r2SCAN run on UCuC₂ in P4/nmm finished: mean density of states in a window of roughly ±0.2 eV centred on E_F = 0.559 states/eV per atom, spin polarization near the Fermi level = 48.72 %, maximum spin magnetic moment on a single atom = 1.010 μ_B
rVV10 run on Ti₂WCr₂Mo in C2/m finished: mean density of states in a window of roughly ±0.2 eV centred on E_F = 0.568 states/eV per atom
GAM run on Ru6CoAg in Pm-3 finished: mean density of states in a window of roughly ±0.2 eV centred on E_F = 1.476 states/eV per atom, spin polarization near the Fermi level = 2.54 %, maximum spin magnetic moment on a single atom = 1.977 μ_B
WC run on In₂Sn₇ in P-31m finished: mean density of states in a window of roughly ±0.2 eV centred on E_F = 0.440 states/eV per atom